TaNiSi (space group F-43m), at 5 GPa / LAK / near-Fermi-level density of states (DOS, window half-width ≈ 0.2 eV) 0.645 states/eV per atom / mean carrier speed at the Fermi energy 4.138 10⁵ m/s
PtCuPSe2 (space group Cmc21), on the lattice of PtCuPS2 / PBEsol / near-Fermi-level density of states (DOS, window half-width ≈ 0.2 eV) 0.073 states/eV per atom